Simulation summary

According to HSE06@PBE, the (11-20) surface of K4SeTe (R-3m) (5.6 Å film) has a computed band gap of 2.53 eV.

At the GGA-PBEsol level, Lu2GeSiO7 (Cm) shows a V/N of 13.1 Å³/atom.

At the GGA-PBEsol level, a neutral vacant As site (Va_{As}) (next to 4 Ga) in Ga3Al2P2As3 (Cm) (calculated in a cell of 30 atoms) shows an average outward displacement of the defect's nearest neighbors of -0.311 Å and a maximum host-atom displacement Δr_max of 0.541 Å.

At the PBE+D3(BJ) level, a Nb atom occupying a W lattice site (Nb_{W}) (site 2 of 2) in tungsten hafnium sulfide (W3HfS8) (P-6m2) (1 of 9 replaced) shows an a of 3.250 Å, a c of 24.07 Å, a mean dopant–neighbour distance over the 6 closest atoms of 2.460 Å and a lattice volume change on a per-atom basis of 0.497 %.

According to GGA-PBEsol, a neutral vacant Ga site (Va_{Ga}) (site 2 of 5) in Ga5AlP4As2 (P3m1) (calculated in a cell of 36 atoms) has an average outward displacement of the defect's nearest neighbors of -0.187 Å and a maximum host-atom displacement Δr_max of 0.239 Å.

At the DFT-LDA level, a (110)-oriented surface of tetrataenite (NiFe) (t_film = 7.1 Å) (remark: doubtful: it includes the strain energy of another functional's geometry) shows a specific surface energy of 2.98 J m-2.

At the PET-OMAD-S (machine-learned potential) level, neutral H at an interstitial site (H_{i}) in strontium palladium germanide (SrPd2Ge2) (I4/mmm) (25-atom cell, chemical potentials of the pure elements) shows a formation energy E_f of 0.18 eV.

At the HSE level, alpha-LiAlO2 (R-3m) shows a computed band gap of 8.33 eV.

According to GGA-PBEsol, a neutral As-on-Se antisite (site 3 of 3) in Ni4As3Se5 (R3) (24-atom cell) has a N(E) within ~0.4 eV of E_F of 0.504 states/eV per atom.

According to PET-OMat-S (machine-learned potential), L12 Pd3Au has a Debye temperature derived from elastic moduli of 224.8 K.

According to DFT-LDA, AlBNSb(11-20) surface (R3m) (t_film = 10.2 Å) (remark: doubtful: it includes the strain energy of another functional's geometry) has a specific surface energy of 0.59 J m-2.

According to GGA-PBE, the (100) surface of GaAl4P5 (I-4) (17.4 Å film) has an avg. NN distance r_NN of 2.349 Å, a geometric slab thickness excluding atomic radii of 16.57 Å and a shortest interatomic distance d_min of 2.298 Å.

According to PW91, T2-MgAl2C2(10-11) surface (P-3m1) (t_film = 10.5 Å) (remark: doubtful: it includes the strain energy of another functional's geometry) has a specific surface energy of 1.47 J m-2.

At the GGA-PBEsol level, the (010) surface of RbAlO2 (Pna21) (4.0 Å film) shows an ionisation energy of 4.22 eV.

According to GGA-PBEsol, a neutral vacant Ba site (Va_{Ba}) (site 1 of 3) in barium zirconium tin oxide (Ba3ZrSnO7) (I4mm) (calculated in a cell of 24 atoms) has a net spin magnetic moment per cell of 2 μ_B and a largest atomic spin magnetic moment of 0.282 μ_B.

According to GGA-PBEsol, NiCuSe2S2 (P2/m) has an a of 4.785 Å, a cell parameter along the b axis of 3.637 Å, a c of 5.743 Å, a density of 5.720 g/cm^3, an avg. NN distance r_NN of 2.286 Å and a β (conventional cell) of 90.64 degrees.